DFT results

With r2SCAN, we obtain for Ge3PbSi2 in Cm a DOS within ~0.4 eV of EF of 0.082 states/eV per atom. With PBE, we obtain for Ge2NiPt5Si2 in Cm (-1% biaxial strain in the (001) plane) (remark: doubtful: it includes the strain energy of another functional's geometry) an elastic strain energy of 12.58 meV/atom.